| compound | space group | theory | cell volume per atom [A^3/atom] |
|---|---|---|---|
| HfZr3O | Pm-3m | DFT (r2SCAN) | 18.6 |
| Zr2AlN | P63/mmc | DFT (r2SCAN) | 16.4 |
| Bi4Y5Se | R-3m | r2SCAN+rVV10 | 29.6 |
| Mn11Cu7O24 | P1 | r2SCAN+U | 10.4 |